Compound	Space group	Theory	Remark	Formation enthalpy [eV per atom]	expt.
GeSb2Te4	I-4m2	PBE	doubtful: it includes the strain energy of another functional's geometry	0.01	GeSb2Te4 (layered tetradymite-like, R-3m): formation enthalpy = -79.14 kJ/mol, or -0.1172 eV/atom (298 K, silver-saturated, extrapolated from 455-505 K, EMF of galvanic cells)